Crystal, Space group, Case, Functional, Remark, Result
CuAuO₂, P6₃/mmc, "(10-10)-oriented surface, 12.9 Å slab", DFT (PBEsol), -, net magnetization 0.0 μB/atom
KNaZnO₂, C2/c, "Se_O defect, Se doping level: 25%", r2SCAN+D4, -, theoretical largest Eg near the Fermi energy 2.195 eV; theoretical E_gap (HOMO-LUMO) 2.195 eV
Co6NiCu3, P3m1, -, DFT (r2SCAN), -, cell parameter a 2.473 angstrom; lattice parameter c 20.66 angstrom
LiGaSSe, Cc, -, DFT (r2SCAN), -, theoretical energy band gap 3.1 eV
gersdorffite-P213 (NiAsS), -, "neutral Vac_Ni defect, 24-atom supercell", DFT-LDA, -, DOS within ~0.4 eV of EF 0.423 states/eV per atom
HfSnPtSe6, Cm, "sheet, 1 layer", HSEsol, -, theoretical minimum direct band gap 1.833 eV
FeCo₄, R-3m, "(0001)-oriented surface, 4.0 Å slab", BEEF-vdW, -, vacuum work function 4.8 eV
UNiO₄, Imma, -, DFT (r2SCAN), -, largest on-site spin moment 1.651 Bohr magnetons
WTi2O6, P-31m, -, DFT (r2SCAN), -, net magnetization 0.2 μB/atom
In₃AlN₄, P3m1, "Zn_In defect (site 1 of 6), substitution level 1/18", r2SCAN+rVV10, -, theoretical largest Eg near the Fermi energy 0.209 eV; theoretical E_gap (HOMO-LUMO) 0.000 eV
La₃ZnCd₂Ga₉, F222, -, DFT (r2SCAN), -, average distance between Cd and its 4 nearest neighbours 2.679 angstrom
TaNb₂VS₁₀, Pm, -, HSE06+D3, doubtful: the cell and its end members may not have kept one structure, "E_mix (ref. Nb₃VS₁₀ and Ta₃VS₁₀, both Pm) 0.020 meV per atom"
InSb5Te9, P3m1, -, MN15, -, theoretical largest Eg near the Fermi energy 1.289 eV; theoretical E_gap (HOMO-LUMO) 1.289 eV
BaCoTaO₅, C2/c, -, r2SCAN+rVV10, -, largest on-site spin moment 2.880 Bohr magnetons
Ag₂HgGeTe₄, I-42m, "(100)-oriented surface, 9.5 Å slab", PET-OMAD-S+D3(BJ) (machine-learned potential), -, surface energy σ 0.7 J m-2
Ru₄IrCo₉, P3m1, "Mn_Co defect (site 2 of 9), Mn doping level: 2.78%", DFT (PBEsol), doubtful, total spin moment per cell 49.43 Bohr magnetons